First-principles data

NiSi$_2$Zr [P4/nmm, tetragonal], on the lattice of TiNiSi2 by HSE06 hybrid DFT => electronic density of states near the Fermi level (within about 0.2 eV) 0.409 states/eV per atom
Ag$_2$RuSc$_3$ [P4/mmm, tetragonal], +1% uniaxial strain along [001] by vdW-DF3-opt2 => atomic volume 18.5 Å³ per atom